amorphous Si3N4 with surface densities of 4.3 NH2 and 4.3 NH per nm², Mo(CO)6 adsorbed on a full inhibitor layer of benzotriazole (bound by benzotriazole + NH2* → C6H4N3* + NH3; 3.4 per nm²), less one molecule per cell,, 1.16 nm² of surface per supercell by transition-state theory on optB88-vdW//r²SCAN+rVV10 (remark: not checked against measurements; one patch of a glass that a learned potential made; the slab has a lower form; with estimated vibrations) -> Arrhenius activation energy for molecular desorption (250 °C) 0.78 eV, log10 of the rate coefficient for molecular desorption in s⁻¹ at 150 °C 7.1, log10 of the rate coefficient for molecular desorption in s⁻¹ at 250 °C 8.9, log10 of the rate coefficient for molecular desorption in s⁻¹ at 350 °C 10.1
a-SiO2 with a surface OH coverage of 4.1 per nm², Mo(CO)6 adsorbed on a full inhibitor layer of acetic acid (bound by AcOH + OH* → C2H3O2* + H2O; 3.4 per nm²), 1.45 nm² of surface per supercell by transition-state theory on HSE06-D3(BJ)//r²SCAN+rVV10 (remark: not checked against measurements; one patch of a glass that a learned potential made; the slab has a lower form; with estimated vibrations) -> Arrhenius activation energy for molecular desorption (250 °C) 0.62 eV, log10 of the rate coefficient for molecular desorption in s⁻¹ at 150 °C 9.0, log10 of the rate coefficient for molecular desorption in s⁻¹ at 250 °C 10.4, log10 of the rate coefficient for molecular desorption in s⁻¹ at 350 °C 11.4
bare Ru(0001), HfCl4 adsorbed on a full inhibitor layer of benzotriazole (bound by benzotriazole → C6H5N3*; 1.9 per nm²), 1.57 nm² cell by transition-state theory on optB88-vdW//r²SCAN+rVV10 (remark: not checked against measurements; with estimated vibrations) -> Arrhenius activation energy for molecular desorption (250 °C) 2.24 eV, log10 of the rate coefficient for molecular desorption in s⁻¹ at 150 °C -9.1, log10 of the rate coefficient for molecular desorption in s⁻¹ at 250 °C -4.0, log10 of the rate coefficient for molecular desorption in s⁻¹ at 350 °C -0.5
bare Cu(111) surface, tricarbonyl(trimethylenemethane)ruthenium adsorbed on a full inhibitor layer of iodoethane (bound by EtI → C2H5* + I*; 2.7 per nm²), less one molecule per cell,, 1.48 nm² of surface per supercell by transition-state theory on rev-vdW-DF2//r²SCAN+rVV10 (remark: not checked against measurements; with estimated vibrations) -> Arrhenius activation energy for molecular desorption (250 °C) 0.51 eV, log10 of the rate coefficient for molecular desorption in s⁻¹ at 150 °C 11.5, log10 of the rate coefficient for molecular desorption in s⁻¹ at 250 °C 12.6
bare Mo(110) surface, diethylzinc adsorbed, 1.12 nm² of surface per supercell by transition-state theory on r²SCAN+rVV10 -> Arrhenius activation energy for molecular desorption (250 °C) 2.00 eV, log10 of the frequency factor for molecular desorption in s⁻¹ at 250 °C 17.2, log10 of the rate coefficient for molecular desorption in s⁻¹ at 150 °C -6.7, log10 of the rate coefficient for molecular desorption in s⁻¹ at 250 °C -2.1, log10 of the rate coefficient for molecular desorption in s⁻¹ at 350 °C 1.0, log10 of the rate coefficient for molecular desorption in s⁻¹ at 450 °C 3.2
a-HfO2 with a surface OH coverage of 6.7 per nm², tetrakis(ethylmethylamido)hafnium adsorbed on a full inhibitor layer of aniline (bound by aniline + OH* → C6H6N* + H2O; 4.2 per nm²), less one molecule per cell,, 1.19 nm² of surface per supercell by transition-state theory on HSE06-D3(BJ)//r²SCAN+rVV10 (remark: not checked against measurements; crowded by its periodic images; one patch of a glass that a learned potential made; with estimated vibrations) -> Arrhenius activation energy for molecular desorption (250 °C) 0.92 eV, log10 of the rate coefficient for molecular desorption in s⁻¹ at 150 °C 9.4, log10 of the rate coefficient for molecular desorption in s⁻¹ at 250 °C 11.6, log10 of the rate coefficient for molecular desorption in s⁻¹ at 350 °C 13.0
a-Al2O3 with a surface OH coverage of 7.2 per nm², tricarbonyl(trimethylenemethane)ruthenium adsorbed on a full inhibitor layer of ethanol (bound by EtOH + OH* → C2H5O* + H2O; 5.4 per nm²), less one molecule per cell,, 1.11 nm² of surface per supercell by transition-state theory on HSE06-D3(BJ)//r²SCAN+rVV10 (remark: not checked against measurements; one patch of a glass that a learned potential made; the slab has a lower form; with estimated vibrations) -> Arrhenius activation energy for molecular desorption (250 °C) 0.77 eV, log10 of the rate coefficient for molecular desorption in s⁻¹ at 150 °C 9.5, log10 of the rate coefficient for molecular desorption in s⁻¹ at 250 °C 11.3, log10 of the rate coefficient for molecular desorption in s⁻¹ at 350 °C 12.4
a-TiO2 with a surface OH coverage of 4.1 per nm², tetrakis(dimethylamido)hafnium adsorbed on a full inhibitor layer of butylphosphonic acid (bound by BuPO3H2 + OH* → PC4H10O3* + H2O; 3.4 per nm²), 1.46 nm² of surface per supercell by transition-state theory on HSE06-D3(BJ)//r²SCAN+rVV10 (remark: not checked against measurements; one patch of a glass that a learned potential made; with estimated vibrations) -> Arrhenius activation energy for molecular desorption (250 °C) 0.94 eV, log10 of the rate coefficient for molecular desorption in s⁻¹ at 150 °C 7.9, log10 of the rate coefficient for molecular desorption in s⁻¹ at 250 °C 10.0, log10 of the rate coefficient for molecular desorption in s⁻¹ at 350 °C 11.5
clean TiN(100) surface, MoCl5 adsorbed on a full inhibitor layer of butanethiol (bound by BuSH → C4H9S* + ½ H2; 5.6 per nm²), less one molecule per cell,, 1.78 nm² of surface per supercell by transition-state theory on rev-vdW-DF2//r²SCAN+rVV10 (remark: not checked against measurements; the adsorbed precursor is ionized, so this holds only at about one per cell; the reference layer relaxed to a lower form; with estimated vibrations) -> Arrhenius activation energy for molecular desorption (400 °C) 0.76 eV, log10 of the rate coefficient for molecular desorption in s⁻¹ at 250 °C 9.5, log10 of the rate coefficient for molecular desorption in s⁻¹ at 400 °C 11.1, log10 of the rate coefficient for molecular desorption in s⁻¹ at 550 °C 12.2
bare W(110) surface, SiH3(NSi2H6) adsorbed on a full inhibitor layer of aniline (bound by aniline → C6H6N* + ½ H2; 2.0 per nm²), less one molecule per cell,, 1.48 nm² of surface per supercell by transition-state theory on rev-vdW-DF2//r²SCAN+rVV10 (remark: not checked against measurements; with estimated vibrations) -> Arrhenius activation energy for molecular desorption (250 °C) 5.54 eV, log10 of the rate coefficient for molecular desorption in s⁻¹ at 150 °C -44.4, log10 of the rate coefficient for molecular desorption in s⁻¹ at 250 °C -31.8, log10 of the rate coefficient for molecular desorption in s⁻¹ at 350 °C -23.2